Calculated properties

MoCl5 adsorbed on hydroxylated hexagonal La2O3(0001), with 10.0 OH per nm² (coverage 0.83 per nm², intact) was studied in r²SCAN+rVV10 (remark: one of several forms of this termination; the surface is metastable, as it has a lower form; a bond of the surface opens), where its length of the shortest adsorbate-to-surface Cl-La bond equals 3.00 Å, its length of the shortest adsorbate-to-surface Mo-O bond equals 1.75 Å, its closest H···Cl hydrogen-bonding contact, surface O-H as donor equals 2.16 Å and its maximum change in Mo–Cl bond length upon adsorption equals 0.338 Å.